Simulation summary

We ran DFT (r2SCAN) on the Pd3Ni3Ge2Si (10-10) surface (P-62m, No. 189) (21.5 Å slab) and found that its surface energy γ is 1.6 J m-2.

When a neutral Ga self-interstitial (Ga(i)) in Sr2IrCu3Ga4 (P-4m2, No. 115) (30 atoms per supercell) is calculated with DFT (LDA), the DOS within ~0.4 eV of E_F is 0.435 states/eV per atom.

We ran SCAN+rVV10 on a neutral Nb-site vacancy (VNb) in Nb2Cr3Si (P6_3/mmc, No. 194) (36-atom simulation cell, with respect to the elemental phases) (remark: doubtful: it includes the strain energy of another functional's geometry) and found that its E_form is 5.0 eV.

We ran r2SCAN+SOC on ScHfP2 (I4_1/amd, No. 141) and found that its DOS within ~0.2 eV of E_F is 0.323 states/eV per atom.

We ran DFT-PBEsol on the Pd4Te (110) surface (P-42_1c, No. 114) (15.2 Å slab) and found that its DOS within ~0.2 eV of E_F is 0.792 states/eV per atom.

When an Au-on-Rh substitution (AuRh) (site 2 of 3) in La2Rh4NiAs3 (C222, No. 21) (1/12 substitution) is calculated with DFT (r2SCAN), the unit cell dimension a is 6.104 Å, the unit-cell parameter b is 6.002 Å, the lattice parameter c is 10.02 Å, the average distance from the impurity site to the 4 nearest atoms is 2.630 Å and the change in cell volume per atom is 1.418 %.

When Ti3NbAl12 (Im-3m, No. 229) is calculated with DFT-PBEsol, the DOS within ~0.4 eV of E_F is 0.586 states/eV per atom and the TiAl3–NbAl3 mixing energy (Pm-3m endmembers as reference) is -0.178 meV/atom.

When the (001) surface of CsC2N5 (C2/c) (12.0 Å film) is calculated with DFT (LDA) (remark: doubtful: it includes the strain energy of another functional's geometry), the surface energy γ is 0.2 J m-2.

When the (001) facet of AlNbO4 (aluminum niobate) (P2/c, No. 13) (12.2 Å slab) is calculated with hybrid DFT (HSE06), the E_vac − E_VBM is 7.8 eV.

When the (11-20) surface of HfTa3C2As2 (P3m1) (8.3 Å film) is calculated with DFT (r2SCAN), the surface energy γ is 2.4 J m-2.

When the (110) surface of Pt2PdCu3 (P4/mmm) (7.7 Å film) is calculated with DFT (r2SCAN), the mean nearest-neighbour (NN) spacing is 2.591 Å, the slab thickness between the outermost nuclei is 5.937 Å and the minimum nearest-neighbour distance is 2.578 Å.

We ran r2SCAN+SOC on the rock-salt uranium arsenide (001) surface (11.4 Å slab) and found that its work function is 3.9 eV.